Calculated properties

1. tetragonal Li2O2 [#136]: DFT (r2SCAN) O–O nearest-neighbor distance 1.51 angstrom, shortest Li–O distance 1.91 angstrom
2. orthorhombic K2S5 [#19]: r2SCAN+rVV10 S–S nearest-neighbor distance 2.05 angstrom, shortest K–S distance 3.16 angstrom
3. SrRhPdSn2 [P4/nmm]: DFT (r2SCAN) shortest Rh–Sn distance 2.60 angstrom, shortest Pd–Sn distance 2.68 angstrom, shortest Sr–Pd distance 3.44 angstrom
4. hexagonal Nb2Mn3Ni [#194]: DFT (r2SCAN) Mn–Mn nearest-neighbor distance 2.43 angstrom, shortest Mn–Ni distance 2.47 angstrom, shortest Nb–Mn distance 2.87 angstrom
5. monoclinic Ba6PdP2N [#14]: r2SCAN+rVV10 shortest Ba–N distance 2.71 angstrom, shortest Ba–Pd distance 3.11 angstrom, shortest Ba–P distance 3.20 angstrom
6. tetragonal Hf4CoGa [#124]: DFT (r2SCAN) shortest Hf–Co distance 2.67 angstrom, Ga–Ga nearest-neighbor distance 2.70 angstrom
7. Sr3GaTi2O9 [P-3m1]: DFT (r2SCAN) shortest Ti–O distance 1.92 angstrom, shortest Ga–O distance 1.96 angstrom, shortest Sr–O distance 2.76 angstrom
8. tetragonal MnNi2AgN [#123]: DFT (r2SCAN) shortest Ni–N distance 1.92 angstrom, shortest Mn–N distance 1.95 angstrom, shortest Mn–Ag distance 2.72 angstrom
9. monoclinic RbMnF4 [#14]: r2SCAN+U shortest Mn–F distance 1.82 angstrom, shortest Rb–F distance 2.78 angstrom
10. monoclinic Ag6Ga5 [#12]: DFT (r2SCAN) shortest Ag–Ga distance 2.65 angstrom, Ga–Ga nearest-neighbor distance 2.67 angstrom
11. fcc Ho: DFT (r2SCAN) Ho–Ho nearest-neighbor distance 3.52 angstrom
12. cubic AgPt2S4 [#227]: DFT (r2SCAN) shortest Pt–S distance 2.42 angstrom, shortest Ag–S distance 2.50 angstrom
13. monoclinic LaMgCu [#12]: DFT (r2SCAN) Cu–Cu nearest-neighbor distance 2.67 angstrom, shortest Mg–Cu distance 2.70 angstrom, shortest La–Cu distance 2.86 angstrom
14. monoclinic BaScBS4 [#11]: DFT (r2SCAN) shortest B–S distance 1.91 angstrom, shortest Sc–S distance 2.52 angstrom, shortest Ba–S distance 3.01 angstrom
15. tetragonal Zr4NbRu5 [#123]: DFT (r2SCAN) shortest Nb–Ru distance 2.76 angstrom, shortest Zr–Ru distance 2.80 angstrom
16. triclinic C8H9NO4S [#2]: r2SCAN+rVV10 shortest H–O distance 1.01 angstrom, shortest H–N distance 1.02 angstrom, shortest C–H distance 1.08 angstrom, shortest C–O distance 1.24 angstrom, C–C nearest-neighbor distance 1.38 angstrom, shortest C–N distance 1.39 angstrom
17. tetragonal Ba4CuGa4 [#137]: DFT (r2SCAN) shortest Cu–Ga distance 2.67 angstrom, shortest Ba–Cu distance 3.01 angstrom
18. Ba2SnBi4 [I4/mmm]: r2SCAN+rVV10 shortest Ba–Sn distance 3.45 angstrom, Bi–Bi nearest-neighbor distance 3.45 angstrom
19. trigonal MnRhAs2 [#164]: DFT (r2SCAN) shortest Rh–As distance 2.53 angstrom, shortest Mn–As distance 2.65 angstrom
20. KHg5Cl11 [C2/m]: r2SCAN+rVV10 shortest Hg–Cl distance 2.32 angstrom, shortest K–Cl distance 3.21 angstrom
21. Ba2TeS [R-3m]: r2SCAN+rVV10 shortest Ba–S distance 3.25 angstrom, shortest Ba–Te distance 3.46 angstrom
22. monoclinic CuAsO4 [#15]: DFT (r2SCAN) shortest As–O distance 1.70 angstrom, shortest Cu–O distance 1.82 angstrom
23. orthorhombic Tl5AgI4Br2 [#38]: r2SCAN+rVV10 shortest Ag–I distance 2.83 angstrom, shortest Tl–Br distance 3.20 angstrom
24. monoclinic Mg2AuGa2 [#12]: DFT (r2SCAN) Ga–Ga nearest-neighbor distance 2.49 angstrom, shortest Au–Ga distance 2.61 angstrom, shortest Mg–Au distance 2.72 angstrom
25. orthorhombic YSc2Rh [#63]: DFT (r2SCAN) shortest Sc–Rh distance 2.69 angstrom, shortest Y–Rh distance 2.94 angstrom
26. LaMnGa3 [I-4m2]: DFT (r2SCAN) Ga–Ga nearest-neighbor distance 2.53 angstrom, shortest Mn–Ga distance 2.60 angstrom, shortest La–Ga distance 3.27 angstrom
27. orthorhombic Sr2YCu2AlO7 [#46]: r2SCAN+U shortest Al–O distance 1.75 angstrom, shortest Cu–O distance 1.93 angstrom, shortest Y–O distance 2.34 angstrom, shortest Sr–O distance 2.45 angstrom
28. triclinic Cs2KEuF6 [#2]: DFT (r2SCAN) shortest Eu–F distance 2.23 angstrom, shortest K–F distance 2.58 angstrom, shortest Cs–F distance 3.03 angstrom
29. rhombohedral Ba4Zn3 [#166]: DFT (r2SCAN) shortest Ba–Zn distance 3.45 angstrom
30. monoclinic Tl3Nd2NpS6 [#12]: r2SCAN+rVV10 shortest Np–S distance 2.81 angstrom, shortest Nd–S distance 2.84 angstrom, shortest Tl–S distance 3.23 angstrom
31. CH4FrN3 [Pnma]: r2SCAN+rVV10 shortest N–H distance 1.02 angstrom, shortest C–N distance 1.34 angstrom, shortest Fr–C distance 3.32 angstrom
32. rhombohedral MgRh3Si7 [#167]: DFT (r2SCAN) shortest Rh–Si distance 2.42 angstrom, shortest Mg–Rh distance 3.03 angstrom